r²SCAN run on lutetium cobalt germanide LuCo2Ge2 in I4/mmm, +1.5% uniaxial strain parallel to [001] finished: strain averaged over the two transverse directions = -0.434 %
r²SCAN+rVV10 run on GeBi2Te4 in R-3m, -0.5% uniaxial strain along [0001] finished: strain averaged over the two transverse directions = 0.102 %
r²SCAN run on K2Li2SeTe in P4mm, +1.2% uniaxial strain parallel to [110] finished: strain averaged over the two transverse directions = -0.257 %
r²SCAN run on rhombohedral perovskite LaGaO3, -1% uniaxial strain parallel to [0001] finished: strain averaged over the two transverse directions = 0.239 %
HSE run on lithium indium telluride LiInTe2 in P-3m1, -1.5% uniaxial strain parallel to [11-20] finished: strain averaged over the two transverse directions = 0.455 %
r²SCAN run on gallium aluminum nitride GaAlN2 in R-3m, +0.75% uniaxial strain parallel to [0001] finished: strain averaged over the two transverse directions = -0.080 %
r²SCAN run on Li2Ta2SeS3 in P3m1, +0.75% uniaxial strain parallel to [1-100] finished: strain averaged over the two transverse directions = -0.163 %
r²SCAN run on Ga3AlP2Sb2 in R3m, -2.4% uniaxial strain parallel to [11-20] finished: strain averaged over the two transverse directions = 0.582 %
r²SCAN+D3(BJ) run on Sn3S2Se4 in P3m1, +1% uniaxial strain parallel to [0001] finished: strain averaged over the two transverse directions = -0.073 %
HSE run on stannite CuZn2InS4 in I-42m, +1.6% uniaxial strain along [110] finished: strain averaged over the two transverse directions = -0.483 %
r²SCAN run on chalcopyrite ZnSnN2 in I-42d, -1% uniaxial strain parallel to [001] finished: strain averaged over the two transverse directions = 0.405 %
r²SCAN run on anti-NiAs-type NbN, +1.6% uniaxial strain parallel to [0001] finished: strain averaged over the two transverse directions = -0.290 %